{"compound": "α-Al2O3", "space_group": "R-3c", "system": "F on O's site next to interstitial H, charge -2, C1 symmetry, local vibrational mode: the 2nd highest of 3, a bend or wag of H across its bonds to Al and Al", "method": "PBEsol at r2SCAN's lattice", "harmonic mode frequency ω (80-site supercell, Brillouin zone sampled at one point) [1/cm]": 1311}